Calculated properties

- non-crystalline SiO$_{2}$ bearing 4.1 fluorine atoms per nm², etch step (*O)SiF3 + NF3(g) → *ONF2 + SiF4(g) (NF3 breaking the last Si-O back bond; once the site has reacted with 1 HF), at the Si that starts bonded to F at 1.56, F at 1.57, F at 1.57 and O at 1.61 Å, whose 1.61 Å bond breaks, 1.45 nm² cell: r2SCAN+rVV10 (remark: one patch of a glass that a learned potential made; one site of one small amorphous model; the surface is metastable, as it has a lower form) length of the new O-N bond in the product 1.39 Å